With r²SCAN, we obtain for RbNa3SnO3 in C2 a magnetic moment per atom of 0.00 Bohr magnetons per atom. Calculations on RuSiS in P2_1/c with r²SCAN yield a magnetic moment per atom of 0.00 Bohr magnetons per atom. Calculations on TlBiSBr2 in P2_1/m with rev-vdW-DF2 yield a magnetic moment per atom of 0.00 Bohr magnetons per atom. With HSE06, we obtain for thallium(I) iodate (TlIO3) in R3m a magnetic moment per atom of 0.00 Bohr magnetons per atom. With r2SCAN+D4, we obtain for C3NCl in P2_1/m a magnetic moment per atom of 0.00 Bohr magnetons per atom. With r²SCAN, we obtain for Ho3Hg in I-4 (remark: 4f moments left out; the magnetic order is undecided) a magnetic moment per atom of 0.17 Bohr magnetons per atom. Calculations on iron phosphate (FePO4) in C2/c with r2SCAN+U yield a magnetic moment per atom of 0.00 Bohr magnetons per atom. With r²SCAN, we obtain for CoRuSi2 in P21 (remark: the magnetic order is undecided) a magnetic moment per atom of 0.00 Bohr magnetons per atom. With r²SCAN, we obtain for 1T-nickel ditelluride a magnetic moment per atom of 0.00 Bohr magnetons per atom. Calculations on Li4Ni3O3F4 in I4/mmm with r2SCAN+U yield a magnetic moment per atom of 0.00 Bohr magnetons per atom. Calculations on Mn5VO8 in C2/m with r2SCAN+U (remark: the magnetic order is undecided) yield a magnetic moment per atom of 0.14 Bohr magnetons per atom. With r2SCAN+U+rVV10, we obtain for KMn2O3(OH) in P2_1/m a magnetic moment per atom of 0.00 Bohr magnetons per atom. Calculations on CsRb3Au4 in Pm-3m with PBE yield a magnetic moment per atom of 0.00 Bohr magnetons per atom. Calculations on Cs2Ca3Ge8 in R-3 with r²SCAN yield a magnetic moment per atom of 0.00 Bohr magnetons per atom. Calculations on GeVBr2Cl2 in I2_12_12_1 with r2SCAN+U yield a magnetic moment per atom of 0.00 Bohr magnetons per atom. With r²SCAN, we obtain for scheelite-type lutetium arsenate a magnetic moment per atom of 0.00 Bohr magnetons per atom. Calculations on Y3MgB5 in R-3m with r²SCAN yield a magnetic moment per atom of 0.00 Bohr magnetons per atom. With r2SCAN+rVV10, we obtain for CsSr2Br5 in I4/mcm a magnetic moment per atom of 0.00 Bohr magnetons per atom. With r2SCAN+U, we obtain for iron(II) fluoride (FeF2) in C2/m a magnetic moment per atom of 0.67 Bohr magnetons per atom. In experiments on FeF2 (amorphous), the saturation moment per atom is 1.3 μB (film, approximate; saturated at high field, below 21 K, magnetization). With r2SCAN+rVV10, we obtain for SrSnSe2 in P2_1/c a magnetic moment per atom of 0.00 Bohr magnetons per atom. With HSE06, we obtain for langasite-type La3Zn3Ge2SbO14 a magnetic moment per atom of 0.00 Bohr magnetons per atom. Calculations on calcium sulfate (CaSO4) in I4_1/amd with PBE yield a magnetic moment per atom of 0.00 Bohr magnetons per atom. Calculations on NaGdTiGeO6 in P2_1 with r2SCAN+U yield a magnetic moment per atom of 0.00 Bohr magnetons per atom. With r2SCAN+rVV10, we obtain for Na3ScI2Br4 in C2/c a magnetic moment per atom of 0.00 Bohr magnetons per atom.